Simulation summary

formula, system, method, remark, core-level Al 2p3/2 binding-energy shift (relative to the substrate's own line) [eV], initial-state part of the Al 2p3/2 shift (relative to the substrate's own line) [eV], final-state (screening) part of the Al 2p3/2 shift (relative to the substrate's own line) [eV]
a-Al2O3 with OH coverage of 7.2 nm⁻², "surface Al atom (bonded to 6 O; 3.5 Å below the adsorbate-free surface's top heavy atom) beside intact adsorbed CH2, 0.90 nm⁻² coverage", r2SCAN ΔSCF on r2SCAN+rVV10 geometries, "one small patch, and a learned potential made the glass; the surface is metastable, as it has a lower form; at best metastable, as a reacted form is lower; a bond of the surface opens", -0.02, -0.11, 0.09